First-principles data

Formula	System	Method	Remark	Result
gas-phase reaction Mo(cyclo[CH2CHCHCHCHCHCH])(CO)2 + HOSiH2OSiH2OH → MoH(cyclo[CH2CHCHCHCHCHCH])(OSiH2OSiH2OH)(CO)2	second reactant: a molecular model of a pair of neighbouring silanols; surface modeled: silica	ωB97X-D3(BJ)	-	activation entropy ΔS‡ at 298 K and 1 bar for the singlet pathway from isolated reactants -209.1 J/(mol K); zero-point energy of the singlet transition state relative to the separated reactants -6.0 kJ mol⁻¹
(101)-oriented α-cristobalite SiO₂ with 4.9 × 10¹⁴ surface Si-CH₃ groups/cm²	Al atom (bonded to 3 Cl, and to O of the surface) of intact adsorbed AlCl3, coverage = 0.61/nm2	r2SCAN on r2SCAN+rVV10 geometries	-	Al Bader charge (ground state) 2.41 e; final-state partial charge on Al from Bader analysis, including the charge of the core hole 2.63 e; ΔN_Bader of the adsorbate (core-hole state minus ground state, overestimates charge transfer) 0.18
isolated P⁰–Os⁰ atom pair	lowest-energy state found, zero impact parameter, as a function of c.m. collision energy	scalar-relativistic LDA	not checked against measurements; lacks spin-orbit coupling, which matters here	minimum interatomic separation R_min in a collision at 1 eV 1.564 Å; minimum interatomic separation R_min in a collision at 3 eV 1.525 Å; minimum interatomic separation R_min in a collision at 10 eV 1.426 Å; minimum interatomic separation R_min in a collision at 30 eV 1.263 Å; minimum interatomic separation R_min in a collision at 100 eV 1.031 Å; minimum interatomic separation R_min in a collision at 300 eV 0.808 Å
substrate-free ZrO₂ film 2 cation layers thick, cut parallel to the (001) plane of the monoclinic P21/c crystal	27 Å² surface cell, 2 × (one O swapped for 2 F) on each of the top and bottom faces	one-shot HSE06 on r2SCAN+rVV10 orbitals and geometries	not checked against measurements; the k-mesh can miss a band edge	mean ionization potential (IP) of the top and bottom surfaces 10.66 eV; electron affinity averaged over both surfaces 4.37 eV; calculated energy band gap (counting any surface states) 6.29 eV